{"formula": "wurtzite ZnO", "sg": "P63mc", "case": "Cu on Zn's site next to N on O's site, charge +2, spin 1, about Cs symmetry, nucleus: Cu with 2 O at 1.85 Å and 1 N at 1.87 Å, part of the defect, 1.87 Å from the atom with the most spin", "xc": "DD-PBE0 on HSE06 geometries", "net spin within the atom's Voronoi cell [electrons]": 0.541}
{"formula": "(110)-oriented silicon with hydrogen surface termination outside the reaction site", "case": "band of the antisymmetric Ge-H stretch of GeH3 bonded to Si (one mode per cell) at the reacting site before the step GeH3* → GeH* + H2(g) (at two bonded surface atoms (Si-GeH3 and Si-H)), 1.3 nm² cell", "xc": "PBEsol", "remark": "not checked against measurements; rough, from few k-points", "total in-plane IR intensity per cell (both components added) [km/mol]": 170}
{"formula": "zirconium silicide ZrSi", "sg": "No. 63", "case": "Zr_Si–V_Si defect complex", "xc": "PBEsol", "remark": "the same calculation in r2SCAN missed its lab check on diffusion in compounds", "activation energy for migration along [100] [eV]": 4.08, "sum of defect formation energy and migration barrier along a, stoichiometric crystal at 300 °C [eV]": 9.91, "migration barrier along c [eV]": 2.55, "defect formation energy plus migration barrier along the c axis, stoichiometric crystal at 300 °C [eV]": 8.38, "migration energy along c, referenced to the lowest-energy metastable state on the migration path [eV]": 0.96}
{"formula": "Mn substituting for Al at the metastable form of the coincidence interface of RuAl(110) with O-terminated α-quartz SiO2(0001)", "case": "most stable site, one solute atom per 1.26 nm², matched at 10:6 surface cells, rotated by 0°, SiO2 strained by 1.1% and -1%", "xc": "r2SCAN", "remark": "an idealized interface, with no sites tried inside the SiO2; the partner has distorted; the clean interface may be only metastable; the host has moments that may be an artifact; the interface was relaxed in a higher electronic state", "shortest Mn-Ru distance from the solute [Å]": 2.53, "shortest Mn-Al distance from the solute [Å]": 2.91, "Bader charge of the manganese solute [e]": 0.75, "on-site moment of the Mn solute by Hirshfeld population analysis [μ_B]": 3.42, "Voronoi polyhedral volume of the Mn solute atom [Å3]": 14.7}
{"formula": "InGaZnO4 in a low-density amorphous state at 5.24 g/cm³", "case": "Ga atom (neighbours O at 1.86, 1.86, 1.91 and 1.92 Å; nearest metal Ga at 2.97 Å; 5.27 Å from the defect) at an O vacancy (charge +1; the missing O was bonded to 1 In and 2 Zn; nearest metals Zn at 1.7 Å, In at 2.2 Å, Zn at 2.3 Å, Zn at 3.7 Å and In at 4.0 Å)", "xc": "r2SCAN", "remark": "not checked against measurements; a learned potential made the glass; this method's Ga and In couplings were 30 to 70% too small in two measured radicals; the isotropic part lacks core polarization; this form is never the stable one in HSE06", "isotropic hyperfine parameter for ⁶⁹Ga [MHz]": 30.4, "principal hyperfine parameter A_ii(⁶⁹Ga), smallest by absolute value [MHz]": 29.3, "intermediate-magnitude principal component of the gallium-69 hyperfine interaction [MHz]": 29.7, "largest-magnitude ⁶⁹Ga A-tensor principal component [MHz]": 32.0}
{"formula": "clean Rh(111)", "case": "surface Rh atom (bonded to 9 Rh, and to C of the adsorbate; 0.1 Å above the adsorbate-free surface's top heavy atom) beside the adsorbed product of the step ZnEt2 → ZnEt* + Et*, coverage 1.01 per nm²", "xc": "r²SCAN ΔSCF on r²SCAN+rVV10 geometries", "remark": "its lab check passed, but had no case like this; the product may have lower forms", "Fermi-referenced Rh 3d5/2 XPS binding energy calibrated to a single measured peak [eV]": 307.10, "Rh 3d5/2 relative binding energy (substrate line set to zero) [eV]": -0.12, "initial-state Rh 3d5/2 chemical shift referenced to the substrate signal [eV]": -0.37, "final-state contribution to the Rh 3d5/2 core-level shift relative to the substrate peak [eV]": 0.25}
{"formula": "InP (space group F-43m) doped with 7.3×10²⁰ cm⁻³ Te occupying 3.7% of the P sublattice", "case": "periodic array of neutral dopants, at the undoped r2SCAN+rVV10 lattice, no spin-orbit coupling", "xc": "r2SCAN", "remark": "not checked against measurements", "E_F relative to the CB edge (undoped host, rigid bands, equal number of added electrons) [eV]": 0.949, "rigid-band DOS at E_F of the host at the same n-type carrier concentration [per eV per cm³]": 4.5e+21}
{"formula": "non-crystalline In–Ga–Zn oxide with [In]:[Ga]:[Zn] = 5:1:3", "case": "24 Zn atoms, defect-free, quenched sample 2", "xc": "LAK on r²SCAN geometries", "remark": "such values missed their lab check; a learned potential made the glass", "overall mean magnitude of the ⁶⁷Zn NMR quadrupolar coupling C_Q [MHz]": 21.6, "mean absolute ⁶⁷Zn quadrupolar coupling constant C_Q over the 17 sites coordinated by 4 O atoms [MHz]": 24.3, "mean absolute ⁶⁷Zn quadrupolar coupling constant C_Q over the 7 sites coordinated by 5 O atoms [MHz]": 15.2}
{"formula": "gaseous Ru(PhEt)", "case": "name: (ethylbenzene)ruthenium", "xc": "ωB97M-V//ωB97X-D3(BJ)", "multiplicity of the electronic ground state": 3}
{"formula": "amorphous SiBCN with 8% H (modelled as Si28B24N54C8H10)", "case": "one Ne atom, at one cell's lowest site, centred 2.57 Å from the nearest atom of the undisturbed glass, closest contact Ne to H 2.58 Å", "xc": "r²SCAN on r²SCAN+rVV10 geometries", "remark": "not checked against measurements; the glass is a bond-switching model", "ΔE_sol (free gas → dissolved state, negative if exothermic) [eV]": -0.06}
{"formula": "Ge dangling bond with two Ge and one Si back-bond near the SiO2/Si0.25Ge0.75(001) interface, the Si0.25Ge0.75 relaxed", "case": "0.5 Å into the Si0.25Ge0.75 from interface 2, total charge 0, reaction: Ge• + H2O → Ge-OH + H", "xc": "RPBE", "remark": "one path at one site in one model; the released atom ends up bonded, not free; not checked against measurements", "initial-state energy, E_IS, with the lone neutral dangling bond and H2O in the gas phase as the energy zero [eV]": 0.36, "apparent reaction barrier measured from the isolated neutral dangling bond and gaseous H2O [eV]": 1.67, "relative energy of the final state (zero: separated neutral dangling bond and H2O gas molecule) [eV]": 1.03}
{"formula": "C54 TiSi2 with Al substituted on Si sites at the (131) twin boundary", "case": "substituting for Si 1.4 Å from the boundary plane, one solute atom per 0.73 nm², with a the shortest axis and c the longest", "xc": "r2SCAN", "remark": "not checked against measurements", "solute binding energy relative to a substitutional site in bulk TiSi2, negative if bound [eV]": -0.17}